RbNaNb2O6 (Pm) by SG4 (remark: doubtful: the cell's symmetry or starting geometry may have kept it from a lower structure) => mean electronic relative permittivity 5.333
YZr3N4 (Pm-3m) by DFT-PBEsol => formation energy -1.89 eV per atom
InVO₄ (No. 88), at the lattice parameters of ScVO₄ by DFT-HSE06 => lowest optical phonon at the zone centre (negative if imaginary) 140.2 cm⁻¹
TaAu₃ (No. 187) by PBEsol+SOC => density of states within about 0.2 eV of the Fermi level 0.457 states/eV per atom, mean Fermi velocity 5.839 10⁵ m/s, energy relative to the P4/mmm structure 64.79 meV/atom
Ti6InGe (P-6m2) by DFT-r2SCAN => resistivity from phonons at 300 K (in the basal plane) 144.2 μΩ cm, resistivity from phonons at 300 K (along c) 70.50 μΩ cm, electron-phonon coupling constant λ 0.469, electrons' mean free path at 300 K 2.396 nm
CdBe₃S₃Se (No. 25), +3% uniaxial deformation along [100] by DD-RSH-CAM => calculated band gap 4.08 eV
Ga₇P₂As₅ (No. 160) by DFT-r2SCAN => hole mass (harmonic mean over directions) 0.158 m_e
Sr₄Mg₂SbAs₃ (No. 8) by WC => volume 29.7 Å³ per atom